First-principles data

We ran DD-r2SCAN on the N(i) defect in AlN (net spin 0 μB at charge +3 and 1 μB at charge +2) and found that its mass-weighted lattice relaxation ΔQ between the +3 and +2 charge states is 3.15 amu^½ Å and its ΔR_max between charge states +3 and +2 is 0.49 Å. We ran DD-r2SCAN on the Co(Al) defect in rhombohedral LaAlO3 (R-3c, rhombohedral) (net spin 3 μB at charge -1 and 2 μB at charge -2) and found that its mass-weighted lattice relaxation ΔQ between the -1 and -2 charge states is 2.21 amu^½ Å and its ΔR_max between charge states -1 and -2 is 0.08 Å. We ran DFT-HSE06 on interstitial B near the interface of HfO2/SiO2 on Si(001) (model 2) (0.0 Å into the amorphous SiO2 from interface 3, the second interface of SiO2 with HfO2, bonded to 2 O at charge +3, bonded to 2 Hf + 1 O at charge -1) (remark: one site in one model; one charge is only metastable; includes a wider rearrangement of the stack; the defect moves or rebonds away from this site; not converged with the cell's size; its depth differs with its charge; this method missed its lab check; includes rebonding) and found that its 1D configuration coordinate offset ΔQ, charge states +1/0 is 29.7 amu^½ Å. We ran DFT-HSE06 on the H(i)–Si(N) center in beta-Si3N4 (on the N site with 3 Si neighbours at a mean 1.73 Å, net spin 0 μB at charge +2 and 1 μB at charge +1, in a metastable form at charge +1) (remark: one charge is never the lowest (negative U); the pair isn't bound at some charges) and found that its mass-weighted lattice relaxation ΔQ between the +2 and +1 charge states is 2.07 amu^½ Å and its ΔR_max between charge states +2 and +1 is 0.30 Å.